{"compound": "C12H13Cl3O", "space_group": "P2_1, monoclinic", "method": "r2SCAN+rVV10", "electron band mass [m_0]": 4.70}
{"compound": "Zn3NaRbO4", "space_group": "Cm, monoclinic", "method": "DFT-r2SCAN", "electron band mass [m_0]": 0.30}